Calculated properties

N-terminated rock-salt TaN(111) / CsCl-type NiAl(110) junction, sequence from the lowest layer up, 11:8 near-coincidence of surface cells, strains within 1.8%, 8° rotation between one crystal's close-packed rows and the next's by r²SCAN (remark: an idealized interface; a layer is distorted or partly rebuilt) → net Bader charge of the lower TaN layer normalised by area 1.8 e/nm², net Bader charge per area of the upper NiAl -1.8 e/nm²